Q: What does r2SCAN meta-GGA give for cubic SrCaPdAu (F-43m, cubic)?
A: The Drude plasma energy ħΩ_p is 5.14 eV, the root mean square (RMS) electron velocity on the Fermi surface is 6.66 ×10⁵ m/s and the figure of merit ρ_0λ is 13.9 ×10⁻¹⁶ Ω m².

Q: What does r2SCAN meta-GGA give for tetragonal ZrNiGa2 (I4mm, tetragonal)?
A: The NN Ni–Ga separation is 2.42 Å and the NN Zr–Ni separation is 2.68 Å.

Task: estimate the r2SCAN meta-GGA result for LaAgAl2Si (Imm2).
Answer: NN Al–Si separation 2.46 Å, NN Ag–Al separation 2.59 Å and NN La–Si separation 3.25 Å

Q: What does r2SCAN+rVV10 give for orthorhombic LaTh3As4 (Cmmm, orthorhombic)?
A: The ε_2 at 0.5 eV excluding the intraband (Drude) term is 4.9, the ε_2 at 0.75 eV excluding the intraband (Drude) term is 1.8, the ε_2 at 1 eV excluding the intraband (Drude) term is 1.5, the ε_2 at 1.25 eV excluding the intraband (Drude) term is 1.2, the ε_2 at 1.5 eV excluding the intraband (Drude) term is 1.2 and the ε_2 at 2 eV excluding the intraband (Drude) term is 3.8.